Calculated properties

AgCuIn2Te2S2 (space group Fmm2) by DFT-r2SCAN => calculated VBM–CBM gap 0.0 eV